Computed values

vdW-DF-C09 gives a hcp iridium(0001) slab (20.0 Å slab) (remark: doubtful: it includes the strain energy of another functional's geometry) a surface energy of 3.2 J/m².